antipolar orthorhombic (Pbca) Hf0.5Zr0.5O2 with N on 3.12% of the anion sites and compensating vacancies on 1.56% of the O sites, clamped to the polar phase's (111) plane at -2% biaxial strain, in its own lowest orientation, one quasi-random Hf16Zr16O61N2 cell by DFT (PBEsol) (remark: not checked against measurements) → min(apc, bpc, cpc) 4.996 Å, intermediate pseudocubic lattice constant 5.041 Å, long-axis lattice parameter of the pseudocubic cell 5.192 Å
vacancy-compensated Gd-doped Pca2₁ HfO2, Gd on 12.5% of cation sites and vacancies on 3.12% of O sites, Hf28Gd4O62 SQS supercell, one configuration, matched to the polar phase's (001) plane at 0% biaxial strain, own lowest-energy orientation by r2SCAN+rVV10 (remark: not checked against measurements) → min(apc, bpc, cpc) 5.065 Å, intermediate pseudocubic lattice constant 5.120 Å, long-axis lattice parameter of the pseudocubic cell 5.256 Å
antipolar Pbca-HfO2 with 6.25% of the host cations replaced by tin, Hf30Sn2O64 SQS supercell, one configuration, matched to the polar phase's (111) plane at 0% biaxial strain, own lowest-energy orientation by r2SCAN meta-GGA (remark: not checked against measurements) → min(apc, bpc, cpc) 5.014 Å, intermediate pseudocubic lattice constant 5.064 Å, long-axis lattice parameter of the pseudocubic cell 5.237 Å
tetragonal P42/nmc Hf0.5Zr0.5O2 with Tm substituting 12.5% of the cation sites and charge-compensating vacancies on 3.12% of the O sites, zero pressure, one Hf14Zr14Tm4O62 SQS by DFT-LDA (remark: not checked against measurements) → min(apc, bpc, cpc) 5.053 Å, intermediate pseudocubic lattice constant 5.053 Å, long-axis lattice parameter of the pseudocubic cell 5.072 Å
antipolar orthorhombic (Pbca) Hf0.5Zr0.5O2 with S on 1.56% of the anion sites, stress-free, one quasi-random Hf16Zr16O63S cell by r2SCAN+rVV10 (remark: not checked against measurements) → min(apc, bpc, cpc) 5.032 Å, intermediate pseudocubic lattice constant 5.074 Å, long-axis lattice parameter of the pseudocubic cell 5.257 Å
polar orthorhombic (Pca21) ZrO2, clamped to the polar phase's (011) plane at 0% biaxial strain, in its own lowest orientation by DFT-LDA (remark: not checked against measurements) → min(apc, bpc, cpc) 5.016 Å, intermediate pseudocubic lattice constant 5.030 Å, long-axis lattice parameter of the pseudocubic cell 5.213 Å
vacancy-compensated Gd-doped Pca2₁ Hf0.5Zr0.5O2, Gd on 12.5% of cation sites and vacancies on 3.12% of O sites, Hf14Zr14Gd4O62 SQS supercell, one configuration, matched to the polar phase's (001) plane at 0% biaxial strain, own lowest-energy orientation by r2SCAN+rVV10 (remark: not checked against measurements) → min(apc, bpc, cpc) 5.087 Å, intermediate pseudocubic lattice constant 5.138 Å, long-axis lattice parameter of the pseudocubic cell 5.267 Å
antipolar orthorhombic (Pbca) HfO2 with N on 3.12% of the anion sites and F on 3.12% of the anion sites, Hf32O60N2F2 cell at its equilibrium lattice parameters by r2SCAN+rVV10 (remark: not checked against measurements) → min(apc, bpc, cpc) 5.001 Å, intermediate pseudocubic lattice constant 5.065 Å, long-axis lattice parameter of the pseudocubic cell 5.220 Å